| compound | space group | case | theory | remark | result |
|---|---|---|---|---|---|
| monoclinic CuNb6Ni2Pt3 | No. 12 | pressurized to 20 GPa | HSE06 | - | average DOS within approximately ±0.4 eV of the Fermi level 0.439 states/eV per atom |
| Sc6In2GaS3 | C2/m | - | LDA | - | average DOS within approximately ±0.4 eV of the Fermi level 0.509 states/eV per atom |
| Mo2WRu3Ni6 | C2/m | -2.4% biaxial strain in the (001) plane | PBEsol | - | average DOS within approximately ±0.4 eV of the Fermi level 0.859 states/eV per atom; total energy per atom referenced to zero strain 27.12 meV atom⁻¹; mean biaxial stress (tension positive) -15.39 GPa |
| orthorhombic Ba2HfP4Rh2Ti | No. 21 | - | vdW-DF | - | average DOS within approximately ±0.4 eV of the Fermi level 0.482 states/eV per atom |
| tetragonal AuSc | No. 129 | - | HSE06 | - | average DOS within approximately ±0.4 eV of the Fermi level 0.703 states/eV per atom |
| hexagonal C6NbVW4 | No. 187 | - | HSE06 | - | average DOS within approximately ±0.4 eV of the Fermi level 0.316 states/eV per atom |
| orthorhombic AuCuHfZr | No. 35 | - | r²SCAN+rVV10 | - | average DOS within approximately ±0.4 eV of the Fermi level 0.502 states/eV per atom |
| tetragonal Al2CoFe5V4 | No. 139 | - | PBEsol | - | average DOS within approximately ±0.4 eV of the Fermi level 0.881 states/eV per atom; spin polarisation of the electronic states near the Fermi level 25.93 %; isotropic shear modulus μ (Hill approximation) 115.1 GPa; Hill Young's modulus E_H 295.9 GPa; max. Γ phonon freq. (computed cell) 388.1 cm-1; largest single-site spin moment (m_max) 1.272 μ_B |
| cubic In5Mg3Pd4 | No. 215 | - | HISS | - | average DOS within approximately ±0.4 eV of the Fermi level 0.383 states/eV per atom |
| tetragonal Ca4Zn | No. 139 | - | PBEsol | - | average DOS within approximately ±0.4 eV of the Fermi level 1.011 states/eV per atom |
| orthorhombic RuTaV3W | No. 44 | - | r2SCAN | - | average DOS within approximately ±0.4 eV of the Fermi level 0.665 states/eV per atom; max. Γ phonon freq. (computed cell) 316.0 cm-1; mixing energy relative to Ta4WRu and V4WRu in the P4/mmm structure 37.45 meV atom⁻¹ |
| LaTi2Pd2 | Fmmm | - | TPSS | - | average DOS within approximately ±0.4 eV of the Fermi level 1.100 states/eV per atom |
| Ag2Au3Sn | P1 | - | PBEsol | - | average DOS within approximately ±0.4 eV of the Fermi level 0.264 states/eV per atom; max. Γ phonon freq. (computed cell) 153.3 cm-1; mixing energy relative to Au5Sn and Ag5Sn in the R32 structure -36.58 meV atom⁻¹ |
| cubic Ir3RuSr8 | No. 221 | - | r2SCAN | - | average DOS within approximately ±0.4 eV of the Fermi level 0.724 states/eV per atom; max. Γ phonon freq. (computed cell) 152.2 cm-1 |
| rhombohedral Co3O8Rh | No. 166 | - | r2SCAN | doubtful | average DOS within approximately ±0.4 eV of the Fermi level 0.650 states/eV per atom; spin polarisation of the electronic states near the Fermi level -28.30 %; largest single-site spin moment (m_max) 0.712 μ_B |
| orthorhombic Fe2Re2ScTi | No. 44 | - | PBEsol+SOC | - | average DOS within approximately ±0.4 eV of the Fermi level 1.020 states/eV per atom; largest single-site spin moment (m_max) 1.687 μ_B; magnitude of the largest atomic orbital magnetic moment 0.062 μ_B |
| orthorhombic Ga2HfSb2Ti | No. 74 | - | r2SCAN | - | average DOS within approximately ±0.4 eV of the Fermi level 0.706 states/eV per atom; max. Γ phonon freq. (computed cell) 226.6 cm-1; mixing energy relative to TiGaSb and HfGaSb in the P4/nmm structure 15.53 meV atom⁻¹ |
| Sc2Au2CdCu | I4/mmm | - | BEEF-vdW | - | average DOS within approximately ±0.4 eV of the Fermi level 0.396 states/eV per atom |
| Ti6HfNb2In3 | Cmmm | +1.2% biaxial strain in the (001) plane | LDA | - | average DOS within approximately ±0.4 eV of the Fermi level 1.245 states/eV per atom |
| orthorhombic Ag2Cu2LaLuZn6 | No. 44 | biaxially strained by +1.6% in the (010) plane, cell otherwise fixed | r2SCAN | - | average DOS within approximately ±0.4 eV of the Fermi level 0.464 states/eV per atom; total energy per atom referenced to zero strain 5.487 meV atom⁻¹; mean biaxial stress (tension positive) 3.017 GPa |
| rhombohedral Ga3Hf2Ni | No. 166 | - | HSE12s | - | average DOS within approximately ±0.4 eV of the Fermi level 0.565 states/eV per atom |
| trigonal C2NNb6 | No. 149 | - | optB88-vdW | - | average DOS within approximately ±0.4 eV of the Fermi level 0.433 states/eV per atom; mixing energy relative to Nb2N and Nb2C in the P-31m structure -11.03 meV atom⁻¹ |
| orthorhombic Co3Nb | No. 69 | - | MS0 | - | average DOS within approximately ±0.4 eV of the Fermi level 0.606 states/eV per atom; spin polarisation of the electronic states near the Fermi level -40.61 %; largest single-site spin moment (m_max) 1.345 μ_B |
| rhombohedral InMnRh2 | No. 166 | - | PBEsol | - | average DOS within approximately ±0.4 eV of the Fermi level 0.560 states/eV per atom; largest single-site spin moment (m_max) 3.763 μ_B |